DFT results

Within r2SCAN, CrZrAs2 (chromium zirconium arsenide) (P-3m1, #164) is found to have a formation enthalpy of -0.9 eV per atom.